Relaxed structures from a DFT study of Rh on Zn's site in Zn4SeS3 (P-43m)

They can include metastable forms and reference structures, such as a clean host or a free molecule. Learned potentials proposed many of the starting structures, and made any amorphous part.

A periodic cell (RhS36Se12Zn47, atomic moments summing to 2.5 μB), relaxed in r2SCAN:
96
Lattice="5.4591 10.9182 5.4591 5.4591 5.4591 -10.9182 -5.4591 10.9182 -5.4591" pbc="T T T"
Zn 1.39 14.966 -12.316
Se 0.007 10.924 -10.913
S 2.731 13.644 -10.92
Se 0.004 16.383 -10.918
S 2.728 19.105 -10.924
Zn 4.041 9.518 -9.525
Zn 1.413 12.318 -9.51
Zn -1.401 14.978 -9.532
Zn 4.057 14.978 -9.526
Zn 1.409 17.777 -9.512
Zn 4.054 20.436 -9.528
S 5.423 8.212 -8.163
S -2.724 10.916 -8.186
S 2.728 10.918 -8.179
S 5.453 13.644 -8.194
S 0.005 13.652 -8.2
S 2.736 16.377 -8.185
S 5.456 19.108 -8.194
S 2.734 21.835 -8.186
S 5.455 24.566 -8.193
Zn 1.387 9.518 -6.861
Zn 6.854 9.522 -6.856
Zn -1.386 12.318 -6.872
Zn 4.061 12.316 -6.853
Zn 1.396 14.981 -6.865
Zn 6.846 14.973 -6.866
Zn 4.065 17.778 -6.856
Zn 1.391 20.437 -6.865
Zn 6.849 20.438 -6.866
Zn 4.062 23.236 -6.857
Zn 4.042 6.854 -6.849
Se 0.006 5.464 -5.453
S 2.718 8.191 -5.457
Se 0.001 10.923 -5.454
S 2.724 13.648 -5.463
S 8.185 13.648 -5.466
S -2.701 13.675 -5.494
Se 0.012 16.386 -5.455
Se 5.464 16.379 -5.455
S 2.727 19.109 -5.464
S 8.182 19.105 -5.466
Se 5.463 10.925 -5.448
Zn -1.396 9.506 -4.068
Zn 4.053 9.519 -4.066
Zn -1.392 14.984 -4.062
Zn 4.053 14.977 -4.069
Zn 9.511 14.975 -4.068
Zn 6.866 17.777 -4.051
Zn 4.056 20.438 -4.07
Zn 1.409 6.859 -4.046
Zn 1.407 12.317 -4.049
Zn 6.869 12.321 -4.049
Rh -4.03 12.355 -4.032
Zn 1.412 17.781 -4.049
S -2.722 5.458 -2.723
S 2.741 5.46 -2.732
S -0.001 8.184 -2.727
S 5.456 8.189 -2.736
S -2.707 10.889 -2.707
S 2.734 10.917 -2.724
S -0.004 13.646 -2.73
S 5.453 13.648 -2.734
S -2.725 16.372 -2.724
S 2.734 16.376 -2.725
S 8.189 16.372 -2.727
S -0.005 19.108 -2.733
S 5.454 19.108 -2.734
Zn 1.396 4.06 -1.418
Zn -1.388 6.849 -1.388
Zn 4.067 6.859 -1.398
Zn 1.394 9.518 -1.402
Zn -1.391 12.311 -1.392
Zn 4.063 12.317 -1.394
Zn 1.391 14.977 -1.405
Zn 6.847 14.976 -1.405
Zn -1.396 17.773 -1.397
Zn 4.063 17.776 -1.397
Zn 1.393 20.436 -1.407
Se 0.011 5.45 0.011
S 2.725 8.184 -0.006
Se 0.01 10.917 0.009
Se 5.465 10.921 0.005
S 2.725 13.649 -0.003
S 8.185 13.649 -0.006
Se 0.006 16.381 0.005
S 2.725 19.107 -0.005
Zn 1.41 6.855 1.41
Zn 4.054 9.515 1.387
Zn 1.41 12.318 1.41
Zn 6.869 12.318 1.408
Zn 4.054 14.978 1.39
Zn 1.41 17.778 1.41
S 2.731 10.909 2.73
S 5.454 13.647 2.723
Zn 4.052 12.317 4.051
Se 5.455 10.917 5.455

A periodic cell (RhS36Se12Zn47, charge +2, atomic moments summing to 0.8 μB), relaxed in r2SCAN:
96
Lattice="5.4591 10.9182 5.4591 5.4591 5.4591 -10.9182 -5.4591 10.9182 -5.4591" pbc="T T T"
Se 0.085 16.455 -16.287
Rh 1.449 17.813 -14.886
Zn 1.361 14.918 -12.288
S 2.726 13.637 -10.922
Se 0.011 16.383 -10.93
S 2.722 19.084 -10.945
Zn 3.997 9.581 -9.572
Zn 1.362 12.317 -9.523
Zn -1.411 14.967 -9.538
Zn 4.051 14.971 -9.522
Zn 1.411 17.773 -9.506
Zn 6.874 17.771 -9.502
Zn 4.057 20.415 -9.534
S 5.451 8.201 -8.262
S -2.733 10.929 -8.19
S 2.715 10.927 -8.186
S -0.022 13.661 -8.169
S 5.469 13.653 -8.195
S 2.724 16.366 -8.193
S 0.002 19.095 -8.198
S 5.448 19.092 -8.196
S 2.728 21.816 -8.21
S 5.465 24.544 -8.195
Zn 1.386 9.503 -6.879
Zn 6.904 9.537 -6.857
Zn -1.374 12.269 -6.88
Zn 4.064 12.33 -6.879
Zn 6.853 14.984 -6.865
Zn 4.05 17.767 -6.859
Zn 1.395 20.425 -6.874
Zn 6.843 20.427 -6.88
Zn 4.043 23.202 -6.868
Zn 4.025 6.821 -6.842
Zn 1.409 14.986 -6.848
Se 0.015 5.45 -5.454
S 2.749 8.197 -5.476
Se 5.471 10.912 -5.492
S 2.73 13.639 -5.469
S 8.224 13.683 -5.46
Se 5.449 16.37 -5.467
S 2.712 19.091 -5.463
S 8.176 19.11 -5.457
Se 5.448 21.824 -5.464
Se 0.009 10.919 -5.449
S -2.784 13.62 -5.412
Se -0.016 16.363 -5.437
Zn 1.424 6.842 -4.061
Zn -1.327 9.434 -4.102
Zn 4.08 9.523 -4.06
Zn 1.428 12.317 -4.053
Zn 6.883 12.318 -4.066
Zn 4.053 14.967 -4.074
Zn 6.821 17.776 -4.074
Zn 4.042 20.418 -4.074
Zn -1.374 14.982 -3.999
Zn 9.503 14.963 -3.989
Zn 1.404 17.78 -4.032
S -2.71 10.871 -2.763
S 5.463 13.635 -2.754
S 0.014 2.725 -2.74
S 2.752 5.446 -2.713
S 0.034 8.175 -2.716
S 2.747 10.913 -2.737
S 0.01 13.628 -2.723
S -2.713 16.391 -2.723
S 2.728 16.36 -2.731
S 8.176 16.392 -2.74
S 0.011 19.141 -2.687
S 5.441 19.102 -2.733
Zn 1.364 4.079 -1.429
Zn -1.395 6.842 -1.41
Zn 4.073 6.868 -1.383
Zn 1.436 9.521 -1.392
Zn -1.358 12.319 -1.377
Zn 4.08 12.307 -1.406
Zn 1.425 14.963 -1.384
Zn 6.844 14.958 -1.415
Zn 4.07 17.738 -1.411
Zn -1.371 17.78 -1.373
Zn 1.472 20.422 -1.396
Se 0.021 5.469 0.009
S 2.754 8.196 0.02
Se 0.011 10.895 0.004
Se 5.471 10.911 -0.009
S 2.74 13.623 -0.001
S 8.193 13.646 -0.024
Se 0.006 16.353 -0.001
S 2.741 19.08 0.007
Zn 1.419 6.876 1.409
Zn 4.079 9.539 1.408
Zn 6.863 12.315 1.366
Zn 4.05 14.968 1.383
Zn 1.404 17.743 1.398
S 2.737 16.364 2.73
S 2.769 10.925 2.769
Zn 4.064 12.376 4.063

A periodic cell (RhS36Se12Zn47, charge -2, atomic moments summing to 0.9 μB), relaxed in r2SCAN:
96
Lattice="5.4591 10.9182 5.4591 5.4591 5.4591 -10.9182 -5.4591 10.9182 -5.4591" pbc="T T T"
Se 0.11 16.483 -16.231
Rh 1.628 17.987 -14.341
Zn 3.681 18.014 -12.675
Zn 1.613 20.072 -12.657
Zn 1.411 14.933 -12.342
Zn 4.04 23.241 -12.329
Se 0.006 16.373 -10.952
S 2.721 13.613 -10.899
Se 5.451 21.833 -10.921
S 2.739 19.122 -10.809
Zn 3.946 9.582 -9.574
Zn 4.106 15.01 -9.595
Zn 6.811 17.698 -9.564
Zn 1.359 12.335 -9.505
Zn 6.855 12.307 -9.517
Zn -1.392 14.987 -9.534
Zn 1.394 17.762 -9.512
Zn 4.062 20.454 -9.482
Zn 6.856 23.229 -9.516
S 5.201 8.296 -8.204
S -2.733 10.908 -8.164
S 2.666 10.954 -8.184
S 5.444 13.647 -8.212
S -0.036 13.652 -8.178
S 2.733 16.349 -8.205
S 8.187 16.373 -8.187
S 5.46 19.089 -8.195
S 2.698 21.85 -8.185
S 5.43 24.539 -8.198
Zn 4.029 6.856 -6.885
Zn 1.389 9.503 -6.87
Zn 4.095 12.264 -6.85
Zn 1.4 14.962 -6.875
Zn 6.854 14.957 -6.883
Zn 4.041 17.766 -6.88
Zn 1.379 20.427 -6.873
Zn 6.839 20.419 -6.872
Zn 4.033 23.232 -6.867
Zn -1.456 12.351 -6.788
Zn 9.578 17.698 -6.786
Se 5.546 10.825 -5.577
S 2.697 8.17 -5.453
Se -0.008 10.897 -5.476
S 2.729 13.618 -5.479
S 8.179 13.647 -5.461
Se 0.026 16.408 -5.494
Se 5.441 16.36 -5.475
S 2.724 19.107 -5.465
S 8.151 19.086 -5.496
Se 5.443 21.833 -5.464
S -2.755 13.608 -5.362
Zn 1.423 6.804 -4.059
Zn -1.34 9.388 -4.126
Zn 4.09 9.547 -4.142
Zn 1.395 12.286 -4.066
Zn 6.799 12.269 -4.132
Zn 4.042 14.95 -4.078
Zn -1.395 14.982 -4.126
Zn 9.565 15.016 -4.123
Zn 6.857 17.75 -4.071
Zn 4.042 20.439 -4.052
Zn 1.395 17.785 -4.046
S 0.03 13.677 -2.78
S -2.693 16.399 -2.767
S 0.003 2.712 -2.699
S 2.733 5.418 -2.714
S 0.044 8.118 -2.733
S 5.435 8.19 -2.746
S -2.602 10.645 -2.736
S 2.736 10.89 -2.749
S 5.443 13.62 -2.747
S 8.166 16.341 -2.742
S 2.726 16.356 -2.743
S 0.003 19.121 -2.72
S 5.45 19.084 -2.742
Zn -1.404 6.848 -1.406
Zn 4.037 6.866 -1.417
Zn 1.338 9.551 -1.387
Zn 4.034 12.304 -1.414
Zn 6.848 14.949 -1.422
Zn 1.384 14.957 -1.401
Zn 4.063 17.735 -1.412
Zn 1.439 3.992 -1.32
Zn 1.332 20.494 -1.319
Se -0.094 11.013 -0.117
Se -0.008 5.451 -0.009
S 2.708 8.198 -0.015
Se 5.454 10.92 0.002
S 2.719 13.631 0.007
S 8.176 13.64 0.005
Se 5.457 16.339 -0.001
S 2.717 19.052 -0.048
Zn 4.041 9.508 1.396
Zn 6.861 12.31 1.429
Zn 4.063 14.931 1.418
S 2.725 16.357 2.725

A periodic cell (RhS18Se6Zn23, charge -2, atomic moments summing to 0.9 μB), relaxed in r2SCAN with forces of up to 0.19 eV/Å left:
48
Lattice="-5.4591 -5.4591 5.4591 -5.4591 5.4591 5.4591 -5.4591 0 -10.9182" pbc="T T T"
S -8.132 0.028 -8.227
Zn -9.465 -1.372 -6.909
Zn -6.774 1.455 -6.88
S -8.169 -2.716 -5.594
Se -10.886 -0.015 -5.461
S -8.204 2.745 -5.53
Se -5.495 -0.013 -5.404
Rh -9.076 -4.257 -4.068
Zn -6.942 -1.456 -4.098
Zn -9.462 1.417 -4.088
Zn -12.246 4.109 -4.122
Zn -12.237 -1.461 -4.012
S -10.84 -2.803 -2.781
S -13.61 -0.025 -2.75
S -10.875 2.742 -2.782
S -8.191 -0.014 -2.722
S -2.711 -0.036 -2.732
Zn -6.81 1.427 -1.454
Zn -9.561 -1.463 -1.438
Zn -4.062 -1.427 -1.415
Zn -12.275 1.436 -1.445
Zn -6.886 -4.078 -1.344
Zn -9.576 3.963 -1.258
S -8.204 -2.73 0.036
Se -16.295 0.033 -0.013
Se -10.882 0.003 -0.042
Se -5.456 -0.024 -0.007
S -8.184 2.625 0.073
Zn -13.004 -0.68 0.9
Zn -6.868 -1.411 1.405
Zn -4.02 1.38 1.367
Zn -6.862 4.031 1.377
Zn -9.554 -4.061 1.461
Zn -9.544 1.33 1.452
S -10.913 -2.719 2.711
S -5.442 -2.728 2.71
S -10.948 2.7 2.741
S -5.469 2.677 2.687
S -8.184 -0.037 2.775
S -13.594 -0.192 3.069
Zn -4.116 4.05 4.004
Zn -6.811 -4.098 4.071
Zn -9.551 -1.483 4.059
Zn -6.842 1.372 4.077
S -8.147 -2.742 5.457
Se -10.876 -0.02 5.495
S -8.171 2.723 5.455
Zn -9.482 1.378 6.876

A periodic cell (RhS18Se6Zn23, charge +2, net moment 1 μB), relaxed in HSE06 with forces of up to 0.12 eV/Å left:
48
Lattice="-5.4591 -5.4591 5.4591 -5.4591 5.4591 5.4591 -5.4591 0 -10.9182" pbc="T T T"
Zn -6.883 -1.405 -9.458
Zn -6.956 1.315 -6.767
S -8.13 -2.838 -5.483
Se -10.823 -5.354 -5.36
Se -10.908 -0.032 -5.45
Se -5.462 -0.014 -5.441
S -8.214 2.736 -5.444
Zn -9.514 1.366 -4.057
Rh -9.498 -3.91 -4.035
Zn -6.818 -1.41 -4.004
S -10.897 2.739 -2.752
S -10.967 -2.821 -2.69
S -8.19 -0.031 -2.736
S -2.701 0.003 -2.697
S -5.489 2.744 -2.735
Zn -12.23 1.313 -1.503
Zn -6.822 -3.987 -1.382
Zn -14.926 -1.399 -1.42
Zn -9.464 -1.418 -1.374
Zn -4.048 -1.381 -1.376
Zn -6.86 1.391 -1.401
Zn -9.558 4.051 -1.383
S -8.193 -2.754 0.02
Se -10.89 -0.014 -0.022
Se -5.468 0.004 0.004
S -8.177 2.763 -0.032
Zn -12.283 -1.419 1.34
Zn -9.52 -4.063 1.441
Zn -6.862 -1.389 1.399
Zn -9.478 1.406 1.383
Zn -4.106 1.406 1.42
Zn -6.857 4.074 1.4
S -13.722 0.107 2.622
S -5.454 -2.755 2.706
S -8.179 0.007 2.728
S -2.758 -0.02 2.749
S -10.875 2.725 2.728
S -5.465 2.77 2.77
Zn -6.894 -3.985 4.037
Zn -9.527 -1.386 4.035
Zn -4.117 -1.421 4.031
Zn -6.85 1.389 4.065
Se -10.939 -0.001 5.426
S -8.229 -2.745 5.461
S -8.142 2.758 5.462
Zn -6.907 -1.407 6.795
Zn -9.516 1.407 6.804
S -8.188 -0.011 8.154

A periodic cell (RhS18Se6Zn23, charge +1, net moment 2 μB), relaxed in HSE06:
48
Lattice="-5.4591 -5.4591 5.4591 -5.4591 5.4591 5.4591 -5.4591 0 -10.9182" pbc="T T T"
Zn -6.852 -1.382 -9.468
Zn -6.901 1.359 -6.819
S -8.198 -2.763 -5.524
Se -5.463 -0.02 -5.455
Se -10.842 -5.348 -5.388
S -8.191 2.729 -5.448
Zn -9.518 1.381 -4.063
Rh -9.461 -3.99 -4.01
Zn -6.858 -1.418 -4.049
S -10.977 -2.769 -2.748
S -8.196 -0.024 -2.739
S -2.7 0.001 -2.699
S -10.899 2.734 -2.736
S -5.458 2.711 -2.728
Zn -12.278 1.364 -1.452
Zn -6.844 -4.051 -1.391
Zn -14.922 -1.381 -1.394
Zn -9.509 -1.422 -1.404
Zn -4.063 -1.391 -1.393
Zn -6.861 1.384 -1.401
Zn -9.519 4.03 -1.368
S -8.204 -2.755 -0.005
Se -10.913 -0.017 -0.018
Se -5.463 0.002 0.007
S -8.172 2.723 0.009
Zn -9.515 -4.081 1.417
Zn -12.283 -1.429 1.387
Zn -6.882 -1.392 1.382
Zn -9.51 1.39 1.394
Zn -4.089 1.419 1.411
Zn -6.849 4.068 1.405
S -5.469 -2.729 2.699
S -13.646 -0.034 2.723
S -8.185 0.006 2.733
S -2.747 0.006 2.73
S -10.912 2.72 2.725
S -5.451 2.772 2.773
Zn -6.874 -3.996 4.047
Zn -9.531 -1.391 4.042
Zn -4.104 -1.391 4.019
Zn -6.855 1.404 4.064
S -8.218 -2.728 5.455
Se -10.915 0.002 5.455
Se -5.46 -0.01 5.457
S -8.148 2.773 5.463
Zn -6.895 -1.392 6.816
Zn -9.511 1.424 6.828
S -8.189 0.008 8.163

A periodic cell (RhS18Se6Zn23, net moment 3 μB), relaxed in HSE06:
48
Lattice="-5.4591 -5.4591 5.4591 -5.4591 5.4591 5.4591 -5.4591 0 -10.9182" pbc="T T T"
Zn -6.867 1.4 -6.854
S -8.161 -2.699 -5.49
Se -10.916 -0.005 -5.459
Se -5.452 0.003 -5.468
S -8.191 2.73 -5.456
Zn -6.848 -1.39 -4.061
Zn -9.518 1.396 -4.062
Rh -9.494 -4.037 -4.042
S -10.944 -2.702 -2.708
S -5.458 -2.729 -2.728
S -8.188 -0.002 -2.732
S -2.727 -0.002 -2.732
S -10.911 2.731 -2.736
S -5.45 2.719 -2.729
Zn -6.852 -4.06 -1.395
Zn -9.517 -1.392 -1.393
Zn -4.059 -1.398 -1.399
Zn -12.308 1.401 -1.41
Zn -6.858 1.395 -1.401
Zn -9.515 4.046 -1.392
S -8.185 -2.73 -0.002
Se -10.922 0.002 0.003
Se -5.457 0 -0.001
S -8.184 2.719 0.007
Zn -9.512 -4.063 1.395
Zn -12.306 -1.413 1.399
Zn -6.86 -1.395 1.397
Zn -9.521 1.397 1.405
Zn -4.059 1.401 1.394
Zn -6.856 4.058 1.399
S -5.463 -2.728 2.726
S -8.188 0.001 2.731
S -2.727 0.005 2.722
S -5.459 2.725 2.728
S -13.621 -0.029 2.753
Zn -4.062 -1.389 4.045
Zn -6.862 -4.056 4.056
Zn -9.52 -1.398 4.059
Zn -6.856 1.396 4.063
Zn -4.057 4.055 4.056
Se -5.468 5.449 5.447
S -8.19 -2.729 5.455
Se -10.915 -0.002 5.463
S -8.19 2.727 5.457
Zn -6.87 -1.39 6.856
Zn -9.521 1.402 6.861
Zn -6.861 4.055 6.859
S -8.192 0.006 8.191

A periodic cell (RhS18Se6Zn23, charge -1, net moment 2 μB), relaxed in HSE06 with forces of up to 0.15 eV/Å left:
48
Lattice="-5.4591 -5.4591 5.4591 -5.4591 5.4591 5.4591 -5.4591 0 -10.9182" pbc="T T T"
Zn -6.804 -1.347 -9.549
Zn -9.486 -1.438 -6.871
Zn -6.929 1.373 -6.794
S -8.058 -2.729 -5.601
Se -10.911 -0.055 -5.453
Se -5.447 -0.009 -5.455
Se -10.844 -5.369 -5.389
S -8.227 2.731 -5.422
Zn -6.853 -1.445 -4.099
Zn -9.519 1.369 -4.058
Rh -9.488 -3.745 -4.024
Zn -12.335 -1.433 -4.029
S -10.88 2.737 -2.768
S -8.191 -0.05 -2.74
S -2.727 -0.009 -2.736
S -5.47 2.725 -2.745
S -11.064 -2.722 -2.601
Zn -12.246 1.375 -1.467
Zn -6.889 -4.101 -1.432
Zn -9.555 -1.446 -1.404
Zn -4.046 -1.413 -1.397
Zn -6.873 1.378 -1.421
Zn -9.491 4.101 -1.443
Zn -15.007 -1.349 -1.348
S -8.178 -2.742 0
Se -10.902 -0.009 0.014
Se -5.459 -0.005 -0.006
S -8.189 2.723 -0.014
Zn -9.52 -4.062 1.391
Zn -12.359 -1.357 1.421
Zn -6.86 -1.408 1.398
Zn -9.521 1.404 1.398
Zn -4.057 1.405 1.398
Zn -6.854 4.04 1.398
S -5.472 -2.74 2.726
S -13.683 0.04 2.692
S -8.188 -0.005 2.733
S -2.741 -0.002 2.712
S -10.911 2.722 2.743
S -5.449 2.727 2.747
Zn -6.828 -4.111 4.088
Zn -9.53 -1.413 4.056
Zn -6.838 1.376 4.079
S -8.192 -2.74 5.442
Se -10.919 -0.003 5.46
S -8.165 2.727 5.469
Zn -9.517 1.405 6.862
S -8.204 0.002 8.181

A periodic cell (RhS18Se6Zn23, charge -2, net moment 1 μB), relaxed in HSE06:
48
Lattice="-5.4591 -5.4591 5.4591 -5.4591 5.4591 5.4591 -5.4591 0 -10.9182" pbc="T T T"
Zn -6.785 -1.304 -9.57
Zn -6.93 1.298 -6.733
S -8.04 -2.763 -5.698
Se -10.805 -5.302 -5.352
Se -10.9 -0.052 -5.44
S -8.229 2.764 -5.441
Se -5.547 -0.113 -5.343
Zn -9.52 1.431 -4.062
Zn -4.122 1.374 -4.097
Zn -7.153 -1.673 -3.873
Rh -9.267 -3.36 -3.808
S -10.894 2.764 -2.768
S -2.741 0.007 -2.726
S -8.158 0.123 -2.706
S -11.165 -2.763 -2.588
Zn -9.322 -1.685 -1.718
Zn -12.184 1.298 -1.466
Zn -6.892 -4.097 -1.428
Zn -4.049 -1.406 -1.398
Zn -6.842 1.493 -1.391
Zn -9.534 4.178 -1.432
Zn -15.035 -1.309 -1.334
Se -10.79 -0.111 -0.09
S -8.165 -2.769 0.035
Se -5.466 0.017 -0.01
S -8.205 2.781 0.002
Zn -9.556 1.381 1.335
Zn -6.872 -1.396 1.392
Zn -12.35 -1.276 1.37
Zn -4.06 1.418 1.404
Zn -6.864 4.066 1.415
S -10.921 -2.676 2.694
S -5.489 -2.738 2.71
S -8.179 0.023 2.725
S -2.769 -0.012 2.707
S -13.69 0.088 2.684
S -10.876 2.688 2.764
S -5.459 2.742 2.752
Zn -4.041 -1.459 4.039
Zn -9.519 -1.388 4.037
Zn -6.813 -4.129 4.102
Zn -6.832 1.383 4.09
S -8.209 -2.743 5.417
Se -10.904 -0.007 5.47
S -8.16 2.745 5.473
Zn -6.886 -1.46 6.873
Zn -9.508 1.415 6.864
S -8.205 -0.012 8.156

A periodic cell (RhS18Se6Zn23, charge +3), relaxed in HSE06 with forces of up to 0.11 eV/Å left:
48
Lattice="-5.4591 -5.4591 5.4591 -5.4591 5.4591 5.4591 -5.4591 0 -10.9182" pbc="T T T"
Zn -6.916 -1.44 -9.432
Zn -6.92 1.304 -6.783
S -8.18 2.736 -5.464
Se -10.825 -5.365 -5.365
S -8.233 -2.781 -5.38
Se -10.904 0.023 -5.446
Se -5.452 -0.004 -5.431
Rh -9.462 -4.026 -4.021
Zn -9.503 1.394 -4.045
Zn -6.803 -1.353 -3.944
S -10.829 -2.797 -2.79
S -8.174 0.025 -2.713
S -2.698 0.011 -2.687
S -10.918 2.74 -2.722
Zn -14.896 -1.436 -1.453
Zn -12.253 1.306 -1.473
Zn -4.048 -1.366 -1.368
Zn -6.834 1.415 -1.366
Zn -6.783 -3.951 -1.335
Zn -9.404 -1.359 -1.343
Zn -9.584 3.988 -1.311
S -8.191 -2.742 0.033
Se -10.894 0 -0.008
Se -5.46 0.006 0.018
S -8.162 2.76 0.005
Zn -12.227 -1.473 1.326
Zn -6.858 -1.375 1.408
Zn -9.466 1.41 1.409
Zn -4.111 1.421 1.418
Zn -6.851 4.096 1.414
Zn -9.505 -4.053 1.46
S -10.924 -2.714 2.75
S -5.446 -2.749 2.713
S -8.172 0.011 2.74
S -2.742 0.001 2.742
S -13.701 0.075 2.677
S -10.873 2.737 2.732
S -5.465 2.779 2.768
Zn -6.92 -3.946 4.013
Zn -9.515 -1.368 4.046
Zn -4.172 -1.345 3.995
Zn -6.862 1.414 4.055
Se -10.929 0.003 5.44
S -8.219 -2.734 5.474
S -8.147 2.766 5.461
Zn -6.918 -1.347 6.749
Zn -9.516 1.42 6.801
S -8.188 0.001 8.163

A periodic cell (RhS18Se6Zn23, charge -3), relaxed in HSE06 with forces of up to 0.12 eV/Å left:
48
Lattice="-5.4591 -5.4591 5.4591 -5.4591 5.4591 5.4591 -5.4591 0 -10.9182" pbc="T T T"
S -8.147 0.012 -8.196
Zn -9.47 -1.413 -6.868
Zn -6.775 1.456 -6.871
S -8.194 -2.729 -5.514
S -8.228 2.744 -5.527
Se -10.89 -0.022 -5.449
Se -5.499 0 -5.386
Zn -6.931 -1.495 -4.057
Zn -9.471 1.425 -4.058
Zn -12.236 4.112 -4.105
Zn -12.241 -1.469 -3.985
Rh -8.937 -4.204 -3.88
S -10.827 -2.815 -2.773
S -10.964 2.667 -2.759
S -8.172 0.002 -2.716
S -2.64 -0.005 -2.741
Zn -7.363 -3.714 -2.019
Zn -6.795 1.452 -1.459
Zn -9.54 -1.463 -1.439
Zn -3.973 -1.388 -1.401
Zn -12.356 1.374 -1.36
Zn -9.678 3.885 -1.245
S -8.174 -2.726 0.006
Se -10.859 -0.026 -0.009
Se -5.428 -0.017 -0.012
Se -16.226 0.059 0.089
S -8.168 2.611 0.08
Zn -12.982 -0.696 0.956
Zn -6.805 4.093 1.288
Zn -9.495 -4.054 1.436
Zn -6.83 -1.436 1.384
Zn -4.011 1.382 1.382
Zn -9.501 1.31 1.471
S -5.423 -2.752 2.718
S -10.868 -2.731 2.703
S -5.482 2.683 2.668
S -10.802 2.773 2.723
S -8.149 -0.077 2.78
S -13.599 -0.401 3.11
Zn -4.172 4.051 4.035
Zn -6.759 -4.118 4.12
Zn -9.583 -1.451 4.108
Zn -6.839 1.372 4.067
Se -10.958 0.084 5.356
S -8.136 -2.744 5.467
S -8.149 2.713 5.477
Zn -9.528 1.31 6.818
S -8.195 -0.053 8.184

A periodic cell (RhS18Se6Zn23, charge +1), relaxed in HSE06:
48
Lattice="-5.4591 -5.4591 5.4591 -5.4591 5.4591 5.4591 -5.4591 0 -10.9182" pbc="T T T"
Zn -6.831 -1.347 -9.477
Zn -7.003 1.313 -6.715
S -8.036 -2.881 -5.583
Se -10.902 -0.088 -5.444
Se -5.467 -0.023 -5.426
S -8.246 2.75 -5.407
Se -10.79 -5.293 -5.325
Zn -6.826 -1.472 -4.058
Zn -9.514 1.336 -4.056
Rh -9.514 -3.713 -4.05
S -10.859 2.748 -2.783
S -5.516 2.761 -2.75
S -8.196 -0.088 -2.744
S -2.702 0.004 -2.696
S -11.059 -2.868 -2.589
Zn -12.179 1.31 -1.55
Zn -6.86 -4.02 -1.417
Zn -9.516 -1.475 -1.382
Zn -4.04 -1.393 -1.374
Zn -14.95 -1.343 -1.371
Zn -6.877 1.377 -1.423
Zn -9.535 4.123 -1.438
S -8.185 2.775 -0.057
S -8.188 -2.761 0.025
Se -10.878 -0.02 -0.025
Se -5.468 0.008 0
Zn -9.534 -4.059 1.44
Zn -6.858 -1.395 1.398
Zn -12.346 -1.34 1.364
Zn -9.478 1.411 1.369
Zn -4.099 1.407 1.432
Zn -6.856 4.064 1.398
S -13.776 0.186 2.584
S -5.454 -2.76 2.704
S -8.176 0.008 2.729
S -10.87 2.714 2.735
S -2.77 -0.026 2.757
S -5.459 2.775 2.788
Zn -9.535 -1.394 4.034
Zn -6.86 -4.018 4.067
Zn -4.056 -1.484 4.051
Zn -6.834 1.373 4.086
Se -10.942 0.003 5.423
S -8.23 -2.749 5.454
S -8.121 2.764 5.476
Zn -9.503 1.403 6.81
Zn -6.884 -1.474 6.853
S -8.177 -0.024 8.143

A periodic cell (RhS18Se6Zn23, charge +3), relaxed in DD-RSH-CAM with forces of up to 0.20 eV/Å left:
48
Lattice="-5.4591 -5.4591 5.4591 -5.4591 5.4591 5.4591 -5.4591 0 -10.9182" pbc="T T T"
Zn -6.917 -1.437 -9.431
Zn -6.915 1.308 -6.786
S -8.178 2.739 -5.464
Se -10.821 -5.359 -5.361
S -8.244 -2.789 -5.366
Se -10.902 0.023 -5.443
Se -5.454 -0.003 -5.43
Rh -9.463 -4.028 -4.025
Zn -9.503 1.399 -4.045
Zn -6.8 -1.352 -3.941
S -10.812 -2.806 -2.799
S -8.176 0.028 -2.715
S -2.695 0.009 -2.681
S -10.919 2.742 -2.721
Zn -14.893 -1.433 -1.454
Zn -12.257 1.309 -1.471
Zn -4.052 -1.368 -1.369
Zn -6.833 1.41 -1.365
Zn -6.783 -3.946 -1.335
Zn -9.4 -1.358 -1.34
Zn -9.583 3.994 -1.313
S -8.197 -2.748 0.038
Se -10.895 0 -0.012
Se -5.462 0.002 0.02
S -8.159 2.763 0
Zn -12.229 -1.465 1.327
Zn -6.858 -1.381 1.408
Zn -9.461 1.406 1.401
Zn -4.119 1.42 1.424
Zn -6.851 4.096 1.413
Zn -9.509 -4.058 1.468
S -5.441 -2.755 2.709
S -8.171 0.007 2.739
S -2.744 0.002 2.746
S -13.71 0.091 2.669
S -10.869 2.732 2.726
S -10.928 -2.712 2.752
S -5.469 2.783 2.774
Zn -6.92 -3.942 4.015
Zn -9.513 -1.371 4.047
Zn -4.173 -1.348 3.998
Zn -6.86 1.409 4.056
Se -10.932 0.001 5.434
S -8.224 -2.738 5.48
S -8.143 2.769 5.456
Zn -6.914 -1.351 6.749
Zn -9.514 1.418 6.79
S -8.187 0.002 8.159

A periodic cell (RhS18Se6Zn23, charge +2, net moment 1 μB), relaxed in DD-RSH-CAM with forces of up to 0.20 eV/Å left:
48
Lattice="-5.4591 -5.4591 5.4591 -5.4591 5.4591 5.4591 -5.4591 0 -10.9182" pbc="T T T"
Zn -6.883 -1.402 -9.457
Zn -6.96 1.311 -6.761
S -8.129 -2.85 -5.481
Se -10.815 -5.346 -5.352
Se -10.906 -0.035 -5.448
Se -5.463 -0.015 -5.437
S -8.215 2.74 -5.441
Zn -9.515 1.366 -4.057
Rh -9.5 -3.899 -4.036
Zn -6.817 -1.413 -4.003
S -10.894 2.743 -2.753
S -10.966 -2.832 -2.689
S -8.191 -0.034 -2.737
S -2.698 0.003 -2.693
S -5.493 2.746 -2.735
Zn -12.225 1.308 -1.51
Zn -6.823 -3.982 -1.383
Zn -14.924 -1.396 -1.42
Zn -9.464 -1.422 -1.374
Zn -4.048 -1.381 -1.375
Zn -6.862 1.388 -1.403
Zn -9.558 4.058 -1.386
S -8.196 -2.757 0.024
Se -10.887 -0.014 -0.024
Se -5.47 0.004 0.005
S -8.176 2.767 -0.037
Zn -12.285 -1.412 1.339
Zn -9.521 -4.065 1.447
Zn -6.861 -1.391 1.399
Zn -9.473 1.406 1.379
Zn -4.112 1.406 1.424
Zn -6.857 4.074 1.4
S -13.733 0.124 2.61
S -5.452 -2.759 2.703
S -8.178 0.006 2.729
S -10.87 2.723 2.727
S -2.763 -0.021 2.751
S -5.468 2.774 2.775
Zn -6.892 -3.982 4.04
Zn -9.526 -1.388 4.034
Zn -4.116 -1.427 4.034
Zn -6.848 1.386 4.067
Se -10.943 -0.002 5.421
S -8.233 -2.747 5.463
S -8.137 2.76 5.461
Zn -6.904 -1.412 6.797
Zn -9.516 1.406 6.796
S -8.189 -0.011 8.148
